DFT results

gaseous PH2(vinyl), name: vinylphosphine by ωB97M-V//ωB97X-D3(BJ) => positive-ion energy change on relaxing from the neutral's geometry -1.05 eV
gaseous NiCl2(NH3), name: amminedichloronickel by ωB97M-V//ωB97X-D3(BJ) (remark: a ground state's spin is unsure; spin-contaminated) => positive-ion energy change on relaxing from the neutral's geometry -0.37 eV
gaseous XeF2, name: xenon difluoride by ωB97M-V//ωB97X-D3(BJ) => positive-ion energy change on relaxing from the neutral's geometry -0.30 eV, E(anion//anion) − E(anion//neutral) -1.94 eV
gaseous ZnEt(NEtMe), name: ethyl(ethylmethylamido)zinc by ωB97M-V//ωB97X-D3(BJ) => positive-ion energy change on relaxing from the neutral's geometry -0.19 eV
gaseous Ti(OiPr)4, name: tetraisopropoxotitanium (TTIP) by ωB97M-V//ωB97X-D3(BJ) => positive-ion energy change on relaxing from the neutral's geometry -0.67 eV
gaseous Mg(allyl)2, name: bis(allyl)magnesium by ωB97M-V//ωB97X-D3(BJ) => positive-ion energy change on relaxing from the neutral's geometry -0.48 eV
gaseous GeBr, name: bromogermylidyne radical by ωB97M-V//ωB97X-D3(BJ) => positive-ion energy change on relaxing from the neutral's geometry -0.13 eV, E(anion//anion) − E(anion//neutral) -0.17 eV
gaseous TeO3, name: tellurium trioxide by ωB97M-V//ωB97X-D3(BJ) (remark: spin-contaminated) => positive-ion energy change on relaxing from the neutral's geometry -0.93 eV